DFT results

r2SCAN predicts that GaPbO<sub>3</sub> in No. 162 (on the lattice of AlPbO3) has a lowest optical phonon at the zone centre (negative if imaginary) of 57.55 cm⁻¹.
PBEsol gives NbW<sub>4</sub>Mo in No. 12 (at 4 GPa) a lowest optical phonon at the zone centre (negative if imaginary) of 152.5 cm⁻¹.
r²SCAN+D3(BJ) predicts that Zr<sub>2</sub>S<sub>3</sub>Te in No. 6 has a lowest optical phonon at the zone centre (negative if imaginary) of 71.90 cm⁻¹.
r²SCAN+rVV10 gives orthorhombic GeTe (remark: doubtful: a label or description may not fit the structure that was computed) a lowest optical phonon at the zone centre (negative if imaginary) of 27.69 cm⁻¹.
r2SCAN gives V<sub>2</sub>Cr<sub>3</sub> in No. 139 (-0.5% biaxial strain in the (110) plane) a lowest optical phonon at the zone centre (negative if imaginary) of 128.3 cm⁻¹.
PBEsol gives CdPtSn<sub>2</sub>O<sub>6</sub> in No. 65 (+1.5% uniaxial strain along [001]) a lowest optical phonon at the zone centre (negative if imaginary) of 61.46 cm⁻¹.
HSE06 gives Hf<sub>4</sub>InGaN<sub>2</sub> in No. 187 a lowest optical phonon at the zone centre (negative if imaginary) of 55.97 cm⁻¹.
PET-OMat-S (machine-learned potential) predicts that Sc<sub>2</sub>S<sub>3</sub> in No. 12 has a lowest optical phonon at the zone centre (negative if imaginary) of 117.1 cm⁻¹.
MACE-MPA-0 (machine-learned potential) gives Ti3Cu4 in I4/mmm (+0.5% uniaxial strain along [001]) a lowest optical phonon at the zone centre (negative if imaginary) of 106.5 cm⁻¹.
r2SCAN predicts that In<sub>2</sub>GaAlP<sub>3</sub>Sb in No. 8 (-1% biaxial strain in the (001) plane) has a lowest optical phonon at the zone centre (negative if imaginary) of 60.85 cm⁻¹.
r2SCAN predicts that BeCu<sub>2</sub>Cl<sub>4</sub> in No. 121 has a lowest optical phonon at the zone centre (negative if imaginary) of 59.35 cm⁻¹.
PBEsol predicts that Fe<sub>2</sub>Zn<sub>3</sub> in No. 164 has a lowest optical phonon at the zone centre (negative if imaginary) of 69.22 cm⁻¹.